Within transition-state theory on r²SCAN+rVV10 (no better than guessing on published processes), the initial uptake of (1-ethyl-1,4-cyclohexadiene)(ethylbenzene)ruthenium after the inhibitor trimethoxy(propyl)silane (100 Pa; a layer with a one-molecule gap in each cell wherever it stays) on bare (100)-oriented TiN relative to amorphous Si₃N₄ with surface group densities of 4.3 nm⁻² for NH₂ and 4.3 nm⁻² for NH (gas-phase precursor at a pressure of 10 Pa) (remark: this method missed its lab check on sticking probabilities; first steps on ideal surfaces, not a film's selectivity; one patch of a glass that a learned potential made; the limits are for a further step that takes 1 s or no time; the slab has a lower form; this approach missed its lab check on selectivity) is found to have a lower bound of log10 of the TiN(100)-to-Si₃N₄ uptake-rate ratio at 150 °C of 10.5 and an upper limit of log10 of the uptake rate on TiN(100) over that on Si₃N₄ at 150 °C of 12.7. Within GGA-PBEsol, the band of the rock of NH2 bonded to Si (mixed with the motion of the slab's own bonds; Si-N stretch of NH2 bonded to Si; 9 modes per cell) on NH₂-terminated α-cristobalite SiO₂(101) (4.9 NH₂/nm²) (cell covering 1.6 square nanometres) (remark: not checked against measurements; one of several forms of this termination) is found to have an IR intensity per cell with the field normal to the surface of 360 km/mol. Within rev-vdW-DF2, TiCp adsorbed on Al-terminated γ-TiAl(110) is found to have a shortest adsorbate-surface Ti-Ti bond length of 2.63 Å, a d_min(Ti–Al), adsorbate Ti to surface Al of 2.78 Å, a largest Ti-C bond length inside the adsorbate of 2.38 Å and a maximum C–C bond distance in the adsorbate of 1.43 Å. Within transition-state theory on rev-vdW-DF2//r²SCAN+rVV10, the reaction HfCp(OMe)3 → C8H13HfO3* + H* (by C-H scission; HfCp(OMe)3 = (cyclopentadienyl)trimethoxohafnium) at a full inhibitor layer of aniline (bound by aniline → C6H6N* + ½ H2; 1.9 per nm²) on clean (0001) surface of ruthenium (cell footprint 1.57 nm², gas pressure set to 10 Pa) (remark: not checked against measurements; assumes that the H is carried off; with estimated vibrations) is found to have a log₁₀ of the net reaction rate per surface site (s⁻¹) at 150 °C, side reactions ignored of 0.1, a log₁₀ of the net reaction rate per surface site (s⁻¹) at 250 °C, side reactions ignored of -1.1 and a log₁₀ of the net reaction rate per surface site (s⁻¹) at 350 °C, side reactions ignored of -1.9. Within r²SCAN+rVV10, HfO₂ (polar orthorhombic Pca2₁) doped with Lu on 12.5% of the cation sublattice and charge-balanced by vacancies on 3.12% of O sites (zero stress, single Hf₂₈Lu₄O₆₂ SQS, lowest-energy unconstrained switching path found, 32 f.u. reversed) is found to have a VTS per cation of 33.54 Å3 and a calculated band gap (at the transition state) of 4.50 eV. TiBr4 adsorbed on bare Si(100), with buckled dimers (p(2×2)) (coverage 0.85 per nm², intact) was studied in rev-vdW-DF2//r²SCAN+rVV10 (remark: the same calculation in r2SCAN+rVV10 missed its lab check; partly dissociated, with a bond stretched by over 18%; the gap nearly closes, so it's sensitive to the cell and method; at best metastable, as a reacted form is lower in r2SCAN+rVV10), where its E_ads (negative for stable adsorption) equals -1.79 eV. a single H₂O molecule on a free-standing h-BN monolayer with a pore formed by removing one six-membered ring and passivating each of the 6 edge atoms with one H was studied in HSE06-D3(BJ) on r²SCAN+rVV10 geometries (remark: r2SCAN+rVV10 missed its lab check on the few such cases measured), where its physisorption energy (negative if bound) equals -0.148 eV. A sodium interstitial in α-Al₂O₃ in R-3c, rhombohedral was studied in HSE (remark: a lower state may be missing; a further charge may be stable; this method missed its lab check), where its max. stable charge state q equals 1 e and its lowest stable charge state q equals 0.00 e. Si substituting for Ni at the coincidence interface of Pnma NiSi(010) with two sheets of graphene (area per antisite: 1.13 nm², matched surface cells: 4:21, rotation: 12.6°, graphene strain: 2.4% and 1%) was studied in r²SCAN+rVV10 (remark: the same calculation in r2SCAN missed its lab check; an idealized interface, with no sites tried inside the graphene), where its antisite-induced change in W_sep per atom, Rice–Wang thermodynamic model, antisite on the NiSi fracture surface (negative if embrittling) equals -0.16 eV and its change in the ideal work of separation per unit area, antisite on the NiSi fracture surface equals -0.02 J m⁻². Ti at the [1-10] Σ11 (113) symmetric tilt grain boundary in bcc Mo (substitutional at the most compressed Mo site, one solute per 0.99 nm²) was studied in r²SCAN (remark: this method missed its lab check), where its solute binding energy relative to a substitutional site in bulk Mo, negative if bound equals 0.25 eV. Within harmonic transition-state theory on optB88-vdW//rev-vdW-DF2, the reaction Mo(CH3NCH2)(N(CH3)2)3* → Mo(N(CH3)2)3* + CH3NCH2* on Si-terminated Mo3Si(110) (remark: the same calculation in rev-vdW-DF2 missed its lab check on barriers) is found to have a log₁₀ of the forward rate constant kf (s⁻¹) at 200 °C of 10.4, a log₁₀ of the forward rate constant kf (s⁻¹) at 300 °C of 10.9, a log₁₀ of the forward rate constant kf (s⁻¹) at 400 °C of 11.2 and a log10 of the reverse rate coefficient in s⁻¹ per surface site at 300 °C, for unit coverages of the reacting species of 2.8. A Ga atom (bonded to 4 O; 3.67 Å from the defect) at an O vacancy (charge 0; the missing O was bonded to 3 In and 1 Ga; nearest metals In at 1.5 Å, In at 2.1 Å, In at 2.4 Å, Ga at 2.8 Å and In at 3.7 Å) in amorphous InGaZnO4 (cooled at 270 K/ps) was studied in HSE06 on r²SCAN geometries (remark: such values missed their lab check; a learned potential made the glass), where its ⁷¹Ga quadrupolar coupling constant C_Q equals -10.5 MHz. F on O's site in amorphous Ga-Zn oxide (Ga:Zn = 2:1) (at an O site originally bonded to Ga at 1.83 Å, Ga at 1.94 Å, Zn at 2.09 Å) was studied in DD-PBE0 (remark: a learned potential made the glass; not checked against measurements; one site in one model), where its trap depth Ec − Et (+1/-1) equals -0.03 eV. the reaction Ta(Cp)* → Ta(cyclo[CCHCHCHCH])* + H* on Al-terminated Al3Ta(110) was studied in harmonic transition-state theory on rev-vdW-DF2 (remark: this method missed its lab check on barriers), where its log₁₀ of the forward rate constant kf (s⁻¹) at 200 °C equals -4.2, its log₁₀ of the forward rate constant kf (s⁻¹) at 300 °C equals -1.2, its log₁₀ of the forward rate constant kf (s⁻¹) at 400 °C equals 0.8 and its log10 of the reverse rate coefficient in s⁻¹ per surface site at 300 °C, for unit coverages of the reacting species equals 5.2. gaseous MoH (name: molybdenum monohydride) was studied in ωB97M-V//ωB97X-D3(BJ) (remark: not checked against measurements), where its VIE equals 7.49 eV, its adiabatic ionisation potential (AIP) equals 7.48 eV and its vertical first electron affinity equals 0.51 eV. Within transition-state theory on optB88-vdW//r²SCAN+rVV10, the reaction Hf(NEtMe)4 → Hf(NEtMe)3* + NEtMe* (Hf(NEtMe)4 = tetrakis(ethylmethylamido)hafnium) at a full inhibitor layer of pyridine (bound by pyridine → C5H4N* + ½ H2; 4.7 per nm²) on clean (111) surface of copper (cell footprint 1.48 nm², gas pressure set to 10 Pa) (remark: not checked against measurements; a surface atom is drawn up, over an unknown barrier; from a constrained structure, not a true saddle; with estimated vibrations) is found to have a log10[k(250 °C)/s⁻¹] for the adsorbed precursor state reacting of -21.2. an isolated neutral Sc–Os atom pair (lowest electronic state found, relative to the separated-atom limit) was studied in scalar-relativistic ωB97M-V (remark: not checked against measurements; lacks spin-orbit coupling, which matters here), where its pair potential V(r) at r = 1 Å equals 131.4 eV, its pair potential V(r) at r = 1.1 Å equals 78.41 eV, its pair potential V(r) at r = 1.2 Å equals 45.93 eV, its pair potential V(r) at r = 1.3 Å equals 25.73 eV, its pair potential V(r) at r = 1.4 Å equals 13.33 eV and its pair potential V(r) at r = 1.5 Å equals 5.968 eV. Within r²SCAN-D4//ωB97X-D3(BJ), the gas-phase ion-pair formation e⁻ + CuCp(OH) → CuCp⁺ + OH⁻ + e⁻ (remark: not checked against measurements; the double hybrid and the other functionals disagree) is found to have a minimum energy thermochemically required for the reaction at 0 K of 9.15 eV. The reaction [C2F3O2]* + HfCl4 → Cl* + [C2F3O2]HfCl3* at a full inhibitor layer of CF3COOH (bound by CF3COOH + OH* → C2O2F3* + H2O; 4.2 per nm²), less one molecule per cell, on amorphous HfO₂ film surface with an areal OH density of 6.7/nm² (cell footprint 1.19 nm²) was studied in HSE06-D3(BJ)//r²SCAN+rVV10 (remark: not checked against measurements; an unconfirmed saddle; one patch of a glass that a learned potential made), where its apparent barrier (transition state vs. separated reactants) equals -0.16 eV and its reaction barrier from the adsorbed state equals 0.63 eV. Within r²SCAN-D4//ωB97X-D3(BJ), gaseous InCl(NH2)2 (name: diamidochloroindium) (remark: not checked against measurements) is found to have a VIE of 8.97 eV, an adiabatic ionisation potential (AIP) of 8.71 eV, a vertical first electron affinity of 0.25 eV, an EA_ad of 1.25 eV and a vertical detachment energy of the anion of 2.19 eV. A Ga atom (bonded to 4 O at 1.82 to 1.86 Å) (the lower in coupling of 2 such) in amorphous ternary oxide containing gallium and zinc in a mole ratio of 5 to 1 (melt-quench model no. 2, without defects) was studied in r²SCAN (remark: such values missed their lab check; a learned potential made the glass; the sign means little, as η is near 1), where its ⁷¹Ga quadrupolar coupling constant C_Q equals -13.8 MHz and its asymmetry parameter of the nuclear quadrupole interaction equals 0.91. Within ωB97M-V//ωB97X-D3(BJ), gaseous Rh(EtCp)(CO) (name: carbonyl(ethylcyclopentadienyl)rhodium) (remark: a ground state's spin is unsure) is found to have a GS spin multiplicity of 1. Within RPBE//rev-vdW-DF2, the reaction Al(iPr-amd)(CH3)* → Al(iPr-amd)* + CH3* on Al-terminated θ-CuAl2(001) (iPr-amd: N,N'-diisopropylacetamidinate) (remark: the top lies below the separated reactants or products) is found to have an activation barrier relative to the adsorbed reactant of -0.05 eV. Within ωB97M-V//ωB97X-D3(BJ), the gas-phase reaction WF6 + Si(NH2)4 → W(NHSi(NH2)3)F5 + HF (second reactant: a molecular model of an amino group; surface modeled: silicon nitride) (remark: not checked against measurements) is found to have a heat of reaction ΔH at 298 K of 33.7 kJ/mol, a ΔG_rxn (100 °C, 1 bar) of 31.1 kJ/mol, a ΔG_rxn (200 °C, 1 bar) of 31.4 kJ/mol, a ΔG_rxn (300 °C, 1 bar) of 31.7 kJ/mol and a ΔG_rxn (400 °C, 1 bar) of 32.1 kJ/mol.